With DD-PBE0 on HSE06 geometries, we obtain for the Cl-Nb pair (ClO–NbZr) in monoclinic ZrO2 (charge +1, spin 1/2, on the O site with 3 Zr at a mean 2.09 Å, about C1 symmetry, nucleus: Zr with 7 O at 2.04 to 2.26 Å, 3.35 Å from the atom with the most spin) (remark: hardly checked against measurements for such a metal; the isotropic part is numerically unsure by about 3 MHz; the isotropic part lacks core polarization) an isotropic ⁹¹Zr hyperfine coupling a of -12.0 MHz.
With PBEsol + harmonic transition-state theory on rescaled r2SCAN geometries and vibrations, we obtain for P interstitial migration in tetragonal Ru2Al3 intermetallic (I4/mmm) (in the fastest direction, within the (001) plane, under 1 bar of P2, as if the solution stayed dilute and no compound formed) (remark: not checked against measurements) a log10 of the permeability in atoms/(m s) (100 °C) of -15.8, a log10 of the permeability in atoms/(m s) (400 °C) of -1.2 and a log10 of the permeability in atoms/(m s) (800 °C) of 5.7.
Calculations on the reaction AlH3(N(CH3)3)* → AlH2(N(CH3)3)* + H* on Al-terminated Al3Ta(110) precovered with 3.6 N(CH3)2 per nm² (1.4 nm² cell) with harmonic transition-state theory on rev-vdW-DF2 (remark: this method missed its lab check on clean surfaces' barriers; an adsorbed state may be short-lived; the layer rearranges into a higher form than its reference, and a lower one may exist; only an estimate, as no saddle converged; may be too fast, as any rise to the separated fragments isn't counted) yield a log10 of the forward rate constant in s⁻¹ (200 °C) of 10.9, a log10 of the forward rate constant in s⁻¹ (300 °C) of 10.7 and a log10 of the forward rate constant in s⁻¹ (400 °C) of 10.5.
Calculations on an O atom (bonded to 2 Ga and 1 Zn at 1.80 to 2.02 Å) in amorphous GaZnO_x (Ga/Zn = 1/2) (defect-free, quenched sample 4) with LAK on r2SCAN geometries (remark: such values missed their lab check; a learned potential made the glass) yield a quadrupole coupling C_Q of ¹⁷O of 4.68 MHz.
With r2SCAN+rVV10, we obtain for the reaction PH2* → PH* + H* (decomposition of an adsorbed fragment; the group's H moves to a surface Si atom that is bonded to its site) at the two atoms of one dimer (Si-PH2 and bare Si) on otherwise H-covered 3C-SiC(001)-2×1 (1.52 nm² cell) (remark: the reference surface relaxed to a lower form) a zero-point correction to the activation barrier of -0.12 eV and a zero-point correction to the reaction energy of -0.03 eV.
With RPBE on r2SCAN geometries, we obtain for Sn diffusion by exchange with a vacancy in hexagonal TaN (tantalum nitride) (P-6m2) (on N's site, paired with a vacancy of N, rich limits set by the pure elements or spontaneous vacancies, ignoring other compounds) (remark: the same calculation in r2SCAN missed its lab check; may not be converged with the cell's size; a structure wasn't relaxed in its final electronic state; diffusion in real samples may be far faster) an activation energy of diffusion with equilibrium vacancies (Ta-rich) of 5.84 eV and an activation energy of diffusion with equilibrium vacancies (N-rich) of 7.73 eV.
Calculations on magnesium and hafnium co-doped GaN, hexagonal BN-like polymorph with planarity enforced, 8.33% and 8.33% of cation sites respectively (clamped to the wurtzite phase's (0001) plane at -2% biaxial strain, one quasi-random Ga40Mg4Hf4N48 cell) with r2SCAN+rVV10 yield an effective coordination number of N of 3.1 and a mean bond length of N of 1.846 Å.
With r2SCAN+rVV10, we obtain for the band of the umbrella of CH3 bonded to Al (one mode per cell) at the reacting site after the step AlMe2* → AlMe* + Me* (earlier: AlMe3 monomer dissociates at its bond to Me) on a-InGaZnO4, bare surface (1.2 nm² cell) (remark: such values missed their lab check in r2SCAN+rVV10; one small patch, and a learned potential made the glass; the product may have lower forms) a harmonic wavenumber of 1204 cm-1.
With DD-PBE0 on HSE06 geometries, we obtain for the Al-N pair (AlGe–NGe) in diamond-cubic Ge (at the measured lattice, charge -1, spin 1/2, about Cs symmetry, nucleus: Ge with 4 Ge at 2.44 to 2.45 Å, 2.45 Å from the atom with the most spin, mean of 2 alike) (remark: this charge is never the stable one) a net spin on the atom (in its Voronoi cell) of 0.044 electrons.
Calculations on zinc blende AlN with Mg on 4.17% of the cation sites and Ge on 4.17% of the cation sites (stress-free, one quasi-random Al44Mg2Ge2N48 cell) with DFT-PBEsol (remark: not checked against measurements) yield a lattice constant a of 4.392 Å.
With r2SCAN-D4/SMD//B3LYP-D4 with no outer waters, we obtain for the reaction [Co(H2O)6]²⁺ + C5H7NO4²⁻ ⇌ [Co(C5H7NO4)(H2O)3] + 3 H2O in aqueous solution (ligand, in any protonation state: L-glutamate) (remark: the same calculation in ωB97M-V/SMD missed its lab check; the method's mean absolute error on like measurements is 10.1 log units) a log10 of the binding constant at 25 °C of 20.8.
With DFT-r2SCAN, we obtain for monolayer SiTe (SnS type) (relaxed from a polar start) (remark: not checked against measurements; another form is lower than the polar one) a valence band maximum relative to the vacuum above of -3.797 eV and a conduction band minimum relative to the vacuum above of -3.321 eV.
Calculations on the reaction SiH2Cl2* → SiHCl2* + H* on Si-terminated tetragonal WSi2(112) precovered with 4.8 CH3 per nm² (1.24 nm² cell) with r2SCAN+rVV10//rev-vdW-DF2 (remark: the same calculation in rev-vdW-DF2 missed its lab check on clean surfaces' barriers; the surface itself rearranges; the saddle is mainly another motion than the bond's breaking) yield an activation barrier from the adsorbed reactant of 1.04 eV, an energy of the transition state relative to the gas-phase reactant of 0.75 eV and an energy of the transition state less that on the clean surface, both relative to the gas of 0.84 eV.
With rev-vdW-DF2, we obtain for the reaction Ru(dmpd)2* + H* → Ru(dmpd)* + Hdmpd* on Ru(0001) precovered with 5.0 H per nm² (1.59 nm² cell, Hdmpd: 2,4-dimethyl-1,3-pentadiene, dmpd: 2,4-dimethylpentadienyl) (remark: this method missed its lab check on clean surfaces' barriers; the search may have missed a lower arrangement of the layer; only an estimate, as no saddle converged) an activation barrier from the separately adsorbed reactants of 0.68 eV.
Calculations on a substitutional vanadium impurity at the Ce site in ceria (CeO2) (Fm-3m) with r2SCAN with HSE06 band edges (remark: less sure for a partly filled d or f shell; r2SCAN misplaces the host's 4f levels; the host's gap may be too narrow; this method missed its lab check) yield a transition level above valence band (+2/+1) of 0.58 eV, a transition level below conduction band (+2/+1) of 3.04 eV, a transition level above valence band (+1/-1) of 2.87 eV and a transition level below conduction band (+1/-1) of 0.76 eV.
Calculations on the band of the Al-O stretch of OH bonded to Al and Hf (one mode per cell) at the reacting site after the step O-H* + HfCl4 → O-HfCl3* + HCl on (10-10) surface of AlN with one OH group bonded to each outermost aluminum and one hydrogen atom to each outermost nitrogen (0.9 nm² cell) with DFT-PBEsol (remark: the product may have lower forms) yield a harmonic wavenumber of 698 cm-1.